Simulation summary

Ag2Zn3Ga2 (C2/m), (001) surface, 19.6 Å film by DFT-r2SCAN -> ⟨d<sub>NN</sub>⟩ 2.658 angstrom, geometric slab thickness excluding atomic radii 18.72 angstrom, shortest interatomic distance d<sub>min</sub> 2.641 angstrom
Zn2CdTe3 (Cmc21), (100) surface, 6.6 Å film by HISS -> valence band maximum below the vacuum level 6.36 eV